DFT results

We ran r²SCAN on the (130) surface of Nb5C4H [I4/m] and found that its work function is 3.61 eV. We ran r²SCAN on cubic ZnNb₄S₈ [F4̄3m, No. 216] and found that its magnetic moment is 0.00 μB/atom. When cubic Cs₂Sn₂O₃ [I2₁3, No. 199] is calculated with HSE, the calculated least direct gap is 2.22 eV and the calculated band gap with spin-orbit coupling is 2.12 eV. We ran r²SCAN on hydrogen in an interstitial position in orthorhombic CaMgPd [Pnma, No. 62] and found that its binding energy of one added H atom is 0.16 eV, its volume that one added H atom takes up is 2.2 Å³ and its change of the cell's net moment with one H atom added is 0.00 μB. When the (100) surface of C1b MnNiSb is calculated with r²SCAN, the surface energy is 1.47 J/m2. We ran r²SCAN on orthorhombic Ca₃La₂Th₄Sb₉ [Immm, No. 71] and found that its formation energy is -1.28 eV/atom. We ran r2SCANh on orthorhombic SrZn₁₅SeS₁₅ [Pmc2₁, No. 26] and found that its calculated band gap is 3.24 eV. We ran r²SCAN on the (112) surface of tetragonal Nb₂Ni₅Cu [P4/mmm, No. 123] (slab: large) and found that its adsorption energy of H by r2SCAN is -0.89 eV, its adsorption energy of N by r2SCAN is -1.09 eV and its adsorption energy of H less that of N by r2SCAN is 0.20 eV. We ran r²SCAN on tetragonal BaW₆O₁₂ [I4/m, No. 87] and found that its volume is 12.2 Å³/atom. When NaV2O5 [Pmmn] is calculated with r²SCAN, the formation energy is -2.57 eV/atom. We ran r2SCAN+rVV10 on triclinic CdIn₁₀GeTe₁₃Se₅ [P1, No. 1] and found that its shear modulus is 12 GPa and its Young's modulus is 31 GPa. When Sr3Ru5O15(O2) [P-1] is calculated with r²SCAN, the formation energy is -1.61 eV/atom.